First-principles data

According to HSE06, AgZnZr₄(110) surface (P4/mmm) (6.9 Å thick film) has a work function Φ of 4.02 eV.
According to HSE06, the (110) surface of CsCl-type LaTl (Pm-3m) (13.9 Å film) has a work function Φ of 3.17 eV.
According to optB88-vdW, Ga₂VZr₆(101̄0) surface (P6̄2m) (13.0 Å thick film) has a work function Φ of 3.85 eV.
According to PBEsol, Ag₂AuGaLa₄(112̄0) surface (R3̄m) (7.9 Å thick film) has a work function Φ of 3.16 eV.
According to LDA, In₂MgSc₃(110) surface (P4/mmm) (7.5 Å thick film) has a work function Φ of 4.13 eV.
According to HSE06, a Ge_{As} center in a sheet of AsMnS₄ (1 in every 6 substituted) has a work function Φ of 5.74 eV.
According to PBEsol+SOC, the (100) surface of CeRuSiH (P4/nmm) (8.3 Å film) has a work function Φ of 3.72 eV.
According to r2SCAN, the (101) surface of Ca4SnP (P4/mmm) (8.2 Å film) has a work function Φ of 1.91 eV.
At the LDA level, a (001) film of ScTiSi (about 7 Å thick (on the ordered crystal's own axes), with Zr for the outermost Sc) (remark: doubtful) shows a work function Φ of 3.49 eV.
According to PBEsol+D3(BJ)-ATM, N₂TeU₂(101) surface (I4/mmm) (7.3 Å thick film) has a work function Φ of 2.21 eV.
At the rev-vdW-DF2 level, HfPd₆Zn₅(010) surface (Cmmm) (6.0 Å thick film) shows a work function Φ of 4.58 eV.
According to LDA, Au₂SbSn(112̄0) surface (R3̄m) (6.1 Å thick film) has a work function Φ of 4.65 eV.